Compound, Symmetry, Functional, Volume [Å³/atom]
orthorhombic La4Co3Ni, Pmm2, r2SCAN, 24.5